Calculated properties

[DFT (LDA)] bilayer of GaSe-type Ga2SeTe (Se-Ga-Ga-Te from the bottom) in AbbA AbbA stacking, stacking sequence read from the bottom up, capital letters denote anions (remark: not checked against measurements): relative stacking energy (AbbA BccB set to zero) = 74.27 meV per unit cell, distance from the top atomic plane of the lower layer to the bottom atomic plane of the upper layer = 3.990 Å, ΔV (top vacuum − bottom vacuum) = 632.3 mV